When triclinic In4P3Cl3 [P-1] (biaxial ε∥ = +2%, (001) plane) is calculated with DFT (r2SCAN), the density of states within about 0.2 eV of the Fermi level is 0.364 states/eV per atom.
We ran DFT (PBE) on orthorhombic ordered FeSn0.25Ge1.75 [Amm2] and found that its net magnetic moment is 0.4 μB/atom.